Simulation summary

r2SCAN run on rhombohedral Lu₂Zn₁₇ intermetallic (R3̄m) finished: width of the hyperbolic region = 0.00 eV, average interband ε₂ between 800 and 2500 nm = 52